Computed values

When an AgPd2Sc2(100) slab [#127] (film 14.7 angstroms in thickness) is calculated with r2SCAN, the average nearest-neighbor distance is 2.721 angstrom, the film thickness (nucleus to nucleus) is 13.23 angstrom and the shortest interatomic distance is 2.633 angstrom. We ran HSE06 on the (010) surface of IrPtGe2 [P21/m] (5.5 Å film) (remark: doubtful) and found that its density of states N(E) averaged over approximately EF ± 0.2 eV is 0.378 states/eV per atom.